PBEsol on rescaled r2SCAN geometries gives a free-standing 1.07 nm thick (001) film of titanium disilicide (space group #70) (with a the shortest axis and c the longest, 5 atomic layers) (remark: this method missed its lab check on elements' work functions) a work function of 3.73 eV.
PBE0-D3(BJ) predicts that the gas-phase reaction Ti(C5Me5)Et3 → Ti(C5Me5)HEt2 + C2H4 (remark: not checked against measurements) has a reaction enthalpy at 298 K of 116.4 kJ/mol and a reaction entropy at 298 K and 1 bar of 133 J/(mol K).
optB88-vdW on rev-vdW-DF2 geometries predicts that an ordered monolayer of the amine C4H11N (R-NH2 → RNH2*, R = butyl) on bare Ru(0001) (4.54 molecules per nm², 2 per cell) (remark: not checked against measurements; noisy by about 0.05 eV) has a work function of the uncoated surface of 5.32 eV.
rev-vdW-DF2 on r2SCAN+rVV10 geometries gives the reaction Al-O + HF → Al-F + H-O of one molecule with one Al-O bond in vitreous Zr2Al2O7 (at one 1.78 Å bond picked as typical, with the attacked Al bonded to 5 O, and the leaving O to 2 Al and 1 Zr at angles of 95° and 136° to the bond) (remark: the same calculation in r2SCAN+rVV10 missed its lab check on reaction energies; a learned potential made the glass; other bonds change too; the search is unsure in glasses with a metal; the molecule falls apart with no barrier; the attacked bond doesn't fully break; includes a lasting rearrangement of the glass) a reaction energy (from the free gas and the empty glass, negative if favourable) of 0.07 eV.
DFT-r2SCAN gives the complex formed by Zr at the Ga position and a missing Ga atom in gallium nitride (in the lowest form on its migration path) (remark: a rival form or path lies close; not checked against measurements) a relaxation volume (charge -2, Fermi level at the valence band top) of 7.6 Å³ and a relaxation volume (charge -2, Fermi level at the conduction band bottom) of -3.8 Å³.
CCSD(T)//ωB97X-D3(BJ) gives the gas-phase dissociative electron attachment e⁻ + InMe2(OH2) → InMe(OH2) + CH3⁻ (remark: not checked against measurements) a thermochemical threshold energy at 0 K of 1.04 eV.
HSE06 on r2SCAN geometries predicts that an O atom (bonded to 4 In; 2.76 Å from the defect) at an O vacancy (charge 0; the missing O was bonded to 4 In; nearest metals In at 1.6 Å, In at 1.8 Å, In at 2.4 Å, In at 2.5 Å and In at 3.7 Å) in amorphous-phase In2O3 (remark: such values missed their lab check; a learned potential made the glass) has a quadrupole coupling C_Q of ¹⁷O of 1.70 MHz.
DFT-r2SCAN gives Ag-decorated Σ5 (310)[001] symmetric tilt GB in face-centred cubic Rh (substituting for Rh, 4.38 solute atoms per nm²) (remark: the solute changed the boundary's structure) a shortest Ag-Rh distance of 2.73 Å, a Bader charge of the Ag solute of 0.12 e and an expansion normal to the boundary, relative to the clean one of 0.06 Å.
DFT-HSE06 gives Ge at the La position in A-lanthanum oxide (in its lowest form at each charge) (remark: not checked against measurements) a lowest principal value of the elastic dipole (positive if it expands the crystal) (charge -3, Fermi level at the valence band top) of 6.3 eV, a middle principal value of the elastic dipole (positive if it expands the crystal) (charge -3, Fermi level at the valence band top) of 20.3 eV and a highest principal value of the elastic dipole (positive if it expands the crystal) (charge -3, Fermi level at the valence band top) of 23.7 eV.
DFT (LDA) predicts that substoichiometric polar Pca2_1 Hf0.5Zr0.5O2 with uncompensated oxygen vacancies occupying 3.12% of the O sublattice (stress-free, one quasi-random Hf16Zr16O62 cell) (remark: not checked against measurements) has a mean static permittivity (at fixed strain) of 22.8, a mean optical permittivity of 5.83, a static permittivity along the long axis a (at fixed strain) of 20.5, a static permittivity along b (at fixed strain) of 24.9 and a static permittivity along the polar axis c (at fixed strain) of 22.9.
ωB97M-V//ωB97X-D3(BJ) predicts that gaseous Mo(EtCp) (name: (ethylcyclopentadienyl)molybdenum) has a change in the cation's energy on relaxing from the neutral's geometry (the cation is rearranged) of -0.48 eV and a change in the anion's energy on relaxing from the neutral's geometry of -0.17 eV.
LAK gives CaZn2Ge2 (space group #139) (r2SCAN structure) a ballistic conductance per area (across the (001) plane) of 0.267 ×10¹⁵ S/m², a ballistic conductance per area (across the (100) plane) of 0.308 ×10¹⁵ S/m², a ballistic conductance per area (across the (110) plane) of 0.312 ×10¹⁵ S/m², a ballistic conductance per area (across the (101) plane) of 0.308 ×10¹⁵ S/m² and a ballistic conductance per area (across the (111) plane) of 0.310 ×10¹⁵ S/m².